Simulation summary

Compound & Space group & Method & Volume [Å³/atom] \\
\hline
Ni3Cu2Al & P4mm & DFT-r2SCAN & 11.1 \\
Sc5Se7 & C2/m & r²SCAN+rVV10 & 21.9 \\
Er5In2Sb2 & Cmce & r²SCAN+rVV10 & 27.1 \\
Fe4(P4O13)(PO4)(P2O7) & P-1 & r²SCAN+U & 12.7 \\